Calculated properties

1. amorphous indium gallium oxide with an atomic In:Ga ratio of 2:1, O atom (bonded to 1 In and 2 Ga; 3.00 Å from the defect) at an O vacancy holding one H (charge -1; as H on metal; the missing O was bonded to 2 In and 1 Ga; nearest metals Ga at 1.9 Å, In at 2.2 Å, In at 2.3 Å, In at 3.0 Å and In at 3.6 Å): HSE06 on r2SCAN geometries (remark: such values missed their lab check; a learned potential made the glass; it may ionize in a larger cell; metals trap two of the electrons, and in HSE06 such forms are almost never as stable as charge +1; includes a lasting rearrangement of the glass) ¹⁷O C_Q 6.23 MHz
2. zinc-blende GaP (F-43m), H_i–V_Ga complex, charge 0, spin 1, about C3v symmetry, nucleus: P with 4 Ga at 2.36 to 2.38 Å, 3.91 Å from the atom with the most spin, mean of 6 alike: r2SCAN on HSE06 geometries (remark: the isotropic part lacks core polarization) isotropic component of the phosphorus-31 hyperfine tensor 17.9 MHz, axial hyperfine parameter b of phosphorus-31 (with A∥ = a + 2b) 8.78 MHz
3. zinc-blende InP, W_In defect, most stable configuration of each charge state: r2SCAN meta-GGA triply degenerate eigenvalue of the elastic dipole tensor (q = +1, E_F = E_v, > 0 for dilatation of the crystal) -3.2 eV
4. R3m InGaZnO4 with 6.25% of the O atoms replaced by Br (3.1×10²¹ cm⁻³), separate Ga and Zn layers, neutral dopants (periodic supercell), site neighbored by 1 Ga and 3 Zn, pristine r2SCAN lattice, site symmetry 3m, spin-orbit coupling excluded: HSE06 on r2SCAN geometries (remark: not checked against measurements; the structure may be peculiar to so small a cell) Fermi energy measured from the bottom of the conduction band in the dopant-free host with as many added electrons and a uniform neutralizing background 2.116 eV
5. bixbyite In2O3 (Ia-3), Co_In defect, charge -1, spin 3/2, on the In site with 6 O at a mean 2.19 Å, about C2 symmetry, nucleus: In with 6 O at 2.15 to 2.24 Å, 3.32 Å from the atom with the most spin, mean of 2 alike: DD-PBE0 on HSE06 geometries (remark: the sign means little, as η is near 1) e²Qq/h of ¹¹⁵In -94.6 MHz
6. hydroxyl-covered monoclinic ZrO2(-111) with a bridging OH density of 4.5 × 10¹⁴ cm⁻², surface Zr atom (bonded to 7 O, and to F of the adsorbate; 1.2 Å below the adsorbate-free surface's top heavy atom) beside intact adsorbed hexafluorobutadiene, 0.75 nm⁻² coverage: r2SCAN+rVV10 smallest bond length d(Zr–O) 2.05 Å, longest Zr–O bond length 2.63 Å, Zr–F bond length to the adsorbate 2.39 Å
7. the aqueous cleavage of the Si-Si bond of Si(OH)3-SiF3 (a cluster model of silicon) by F⁻, 3 further explicit waters, etchant at 1 mol/L, associative path: r2SCAN-D4/SMD//B3LYP-D4 (remark: this method missed its lab check) ΔG‡(25 °C, largest rise from reactants or any earlier minimum) 25.5 kJ mol⁻¹, log10 of the reaction rate per bond in 1/s from the Eyring equation at 25 °C with 1 M etchant 8.3
8. rutile GeO2, H_i–N_O complex, charge +1, Cs symmetry, local vibrational mode: the highest of 3, mainly a stretch of O-H: PBEsol at r2SCAN's lattice (remark: rough, as the stretch pulls hard on its neighbours) harmonic frequency ω 2989 cm^-1
9. amorphous InGaZnO4 with 6.9 OH per nm², band of the antisymmetric C-H stretch of CH3 bonded to C (mixed with the antisymmetric C-H stretch of CH2 bonded to C and Zn; 3 modes per cell) at the reacting site before the step O-H* + O-ZnEt* → (O)2Zn* + C2H6 (earlier: ZnEt2 binds at O-H and loses Et as C2H6), 1.2 nm² cell: DFT (PBEsol) (remark: such values missed their lab check in r2SCAN+rVV10; one small patch, and a learned potential made the glass) intensity-weighted mean harmonic frequency 2998 cm^-1
10. Co (Fm-3m), B step (close-packed, with a triangular microfacet) on the (111) surface, unreconstructed, one layer high, from the vicinal (331) surface with terraces 5.0 Å wide: LDA on rescaled PBEsol geometries (remark: such dipoles came out smaller than the few measured ones) electric dipole moment of one repeat length of step (positive for work function change ΔΦ < 0) 0.183 D
11. amorphous indium gallium oxide with an atomic In:Ga ratio of 3:1, O atom (bonded to 3 In and 1 Ga at 1.91 to 2.52 Å), defect-free, melt-quenched sample 8: LAK on r2SCAN geometries (remark: such values missed their lab check; a learned potential made the glass) ¹⁷O C_Q -1.87 MHz
12. orthorhombic Mo2C (Pbcn), diffusion of interstitial Zn, axes a < c < b: r2SCAN meta-GGA (remark: not checked against measurements) activation energy for migration in the [001] direction 1.50 eV, barrier to long-range 3D migration 2.38 eV, solution energy at the highest saddle point, relative to bulk Zn 5.86 eV
13. cubic RuAl (Pm-3m), vacancy-assisted Be migration, occupying the Ru lattice site, associated with a missing Ru atom: optB86b-vdW on r2SCAN geometries (remark: not checked against measurements) E_b(solute–vacancy), with E_b > 0 for attraction 0.27 eV
14. wurtzite GaN (P63mc), Mn_Ga–Ca_Ga complex, charge 0, spin 3/2, about Cs symmetry, nucleus: Ga with 4 N at 1.94 to 2.03 Å, 3.15 Å from the atom with the most spin: HSE06 hybrid DFT (remark: the isotropic part lacks core polarization) ⁶⁹Ga A-tensor eigenvalue of least magnitude 15.4 MHz, intermediate-magnitude principal value of the ⁶⁹Ga hyperfine tensor 15.4 MHz, largest-magnitude principal value of the ⁶⁹Ga hyperfine tensor 18.2 MHz
15. CuCl(110), reaction Cu(SMe2)* + Cl* → Cu vacancy + CuCl(SMe2)(g) at a top Cu atom (originally bonded to 3 Cl), 1.60 nm² cell: HSE06-D3(BJ)//r2SCAN+rVV10 (remark: not checked against measurements; the whole slab distorted, so it may not be the real surface) desorption energy (E_des) of the etch product 2.14 eV
16. the aqueous cleavage of the Ga-O bond of Ga(OH)2(H2O)-OZn(OH)(H2O)2 (a cluster model of an oxide of In, Ga, Zn or Sn, such as IGZO or ITO) by H3PO4, 3 further explicit waters, etchant at 1 mol/L, direct path with no adduct: ωB97M-V/SMD//B3LYP-D4 (remark: this method missed its lab check; another path, with a much lower barrier, may be taken instead; the metal has fewer neighbors than in many solids, so may react far more easily than its film; the metal may hold too few waters; ωB97M-V's barriers on metals are below measured ones; forms with a further bridge, which can be much lower, were left out) ΔG‡(25 °C, largest rise from reactants or any earlier minimum) 39.5 kJ mol⁻¹, log10 of the reaction rate per bond in 1/s from the Eyring equation at 25 °C with 1 M etchant 5.9
17. gaseous GaMe(iPr), name: isopropyl(methyl)gallium: binary-encounter-Bethe (BEB) theory on G0W0 levels//ωB97X-D3(BJ) (remark: not checked against measurements) electron ionization (EI) cross-section peak energy 70 eV
18. V_C near the interface of SiO2 on the polar faces of 4H-SiC, model 3, 3.2 Å into the 4H-SiC from interface 2, the C face, (000-1), of 4H-SiC against SiO2, at a site bonded to 4 Si, Fermi level at the VBM of 4H-SiC, against graphite: r2SCAN meta-GGA (remark: one site in one model; a nearby site is lower; a lower state of another sort isn't counted; not checked against measurements) E_f (q = +1) 3.42 eV
19. cubic CoSi2 (Fm-3m), vanadium atom occupying a Si lattice site: r2SCAN meta-GGA Bader charge on V 1.17 e, atomic magnetic moment of vanadium 0 Bohr magnetons, trace of the relaxation volume tensor 2.6 Å^3, nearest V–Co separation 2.29 Å, nearest V–Si separation 2.67 Å
20. short-circuited Mo(110)/Hf0.5Zr0.5O2(001)/Mo(110) capacitor with a polar Pca2_1 film, 8 cation planes thick, ordered alloy, bcc Mo strained to fit the film, single domain, polarization counted from cubic fluorite, with Sn in place of all the outermost cations at its top interface, polarized toward the top interface: PBEsol with a finer k-mesh on r2SCAN+rVV10 geometries (remark: the same calculation in HSE06 missed its lab check; an interface reacted) electron barrier height for polarization directed away from the interface 1.38 eV, electron injection barrier at the electrode to which the polarization points 1.52 eV, hole SBH at the interface on the tail side of the polarization vector 2.68 eV, hole Schottky barrier height with polarization pointing toward the interface 2.54 eV
21. 3C-SiC, B_C–B_C complex, 3C polytype, charge +1, spin 1/2, about Cs symmetry, nucleus: Si with 3 C at 1.88 to 1.89 Å and 1 B at 1.96 Å, 1.96 Å from the atom with the most spin, mean of 2 alike: DD-PBE0 on HSE06 geometries (remark: probably depends on the cell's size) Voronoi spin population of the atom 0.016 electrons
22. h-BN, C_N–C_N complex, at the measured lattice, charge +1, spin 1/2, about C2v symmetry, nucleus: B with 3 N at 1.43 to 1.46 Å, 2.92 Å from the atom with the most spin, mean of 2 alike: HSE06 hybrid DFT e²qQ/h for ¹¹B 3.78 MHz, EFG asymmetry (V_xx − V_yy)/V_zz 0.09, Voronoi spin population of the atom 0.008 electrons, N_p↑ − N_p↓ in the atom's PAW sphere 0.004 electrons
23. gas-phase silylation Ni(Me-amd)2 + SiH4 → Ni(Me-amd)(SiH3) + HMe-amd, HMe-amd: N,N'-dimethylacetamidine, Me-amd: N,N'-dimethylacetamidinate: ωB97M-V//ωB97X-D3(BJ) (remark: not checked against measurements) ΔH of reaction at 298 K 111.6 kJ mol⁻¹, free enthalpy of reaction Δ_rG at 100 °C and 1 bar 81.6 kJ mol⁻¹, free enthalpy of reaction Δ_rG at 200 °C and 1 bar 72.6 kJ mol⁻¹, free enthalpy of reaction Δ_rG at 300 °C and 1 bar 63.3 kJ mol⁻¹, free enthalpy of reaction Δ_rG at 400 °C and 1 bar 53.8 kJ mol⁻¹
24. Ir (Fm-3m), randomly placed Sb atoms on Ir sites, 12.0 per 100 lattice sites: DFT (PBEsol) density of states at the Fermi level 0.92 states/(eV atom)
25. amorphous HfAl2O5, one Ar atom: PBE0-D3(BJ) on r2SCAN+rVV10 geometries (remark: not checked against measurements; a learned potential made the glass; in some cells the top is approximate, as no saddle converged, or one of the path's saddles is unconfirmed, so the barrier may be too low, or a lower path may be missing) median percolation barrier for permeation through 5 glass cells, each measured from the free gas 5.16 eV
26. tetragonal HfSiO4 (I41/amd), Mn_Hf defect, charge 0, spin 3/2, about C2v symmetry, nucleus: Si with 4 O at 1.60 to 1.64 Å, 2.66 Å from the atom with the most spin: PBEsol on HSE06 geometries Voronoi spin population of the atom 0.004 electrons
27. tetragonal RuO2 (P42/mnm), He bound to the Ru vacancy, He adjacent to 6 O, incl. Ru vacancy formation, μ_He from He(g), μ_Ru from pure Ru: r2SCAN meta-GGA (remark: not checked against measurements; run without spin, though r2SCAN would give the crystal moments) heat of solution without zero-point correction 4.44 eV, ZPE-corrected solution energy 4.52 eV
28. a W vacancy near the interface of amorphous HfO2 on monolayer WSe2, 3.2 Å into the monolayer WSe2 from interface 1, at a site bonded to 6 Se: TASK (remark: one site in one model; a metastable level in HSE06; the carrier is trapped on other atoms nearby; the defect moves or rebonds away from this site; the same calculation in HSE06 missed its lab check) CTL (+1/0) referenced to the VBM of single-layer WSe2 0.83 eV
29. RuTi (Pm-3m), Cl migration by the interstitial mechanism, under 1 bar of Cl2, as if the solution stayed dilute and no compound formed: RPBE + harmonic transition-state theory on rescaled r2SCAN geometries and vibrations (remark: not checked against measurements) log₁₀ of the permeability Φ (atoms m⁻¹ s⁻¹) at 100 °C -67.5, log₁₀ of the permeability Φ (atoms m⁻¹ s⁻¹) at 400 °C -29.6, log₁₀ of the permeability Φ (atoms m⁻¹ s⁻¹) at 800 °C -11.9
30. GaSe multilayer of 4 layers with stacking sequence AbbA, BccB, CbbC, BccB, stacking written from the bottom layer up, anion sites capitalized: HSE06 on r2SCAN+rVV10 geometries (remark: not checked against measurements) fraction of the CBM probability density in layer 1 from the bottom 20 %, fraction of the CBM probability density in layer 2 from the bottom 32 %, fraction of the CBM probability density in layer 3 from the bottom 30 %, fraction of the CBM probability density in layer 4 from the bottom 18 %
31. second intermediate in the aqueous cleavage of the Si-H bond of SiH(CH3)2-H (a cluster model of hydrogen-rich SiC or SiCO) by OH⁻, 3 further explicit waters, etchant at 1 mol/L, associative path; at this point: with the bond broken and a new group on the center: B3LYP-D4/C-PCM Si-H bond distance (bond to the leaving group) 3.469 Å, Si–O bond distance (new bond) 1.661 Å, angle between the newly formed bond and the leaving-group bond 37 °
32. SiH3SiH2 adsorbed on the Br-precovered (6.5 nm⁻²), Si-terminated (112) surface of tetragonal MoSi2, slab area 1.24 × 10⁻¹⁴ cm² per cell: RPBE//rev-vdW-DF2 (remark: the same calculation in rev-vdW-DF2 missed its lab check on clean surfaces; the surface itself rearranges; the layer rearranges into a higher form than its reference, and a lower one may exist; the layer has a lower arrangement that the search missed) formation energy ΔE_f with respect to gaseous SiH4 and H2 1.10 eV, ΔE_ads relative to the clean surface (positive = weaker adsorption) 1.47 eV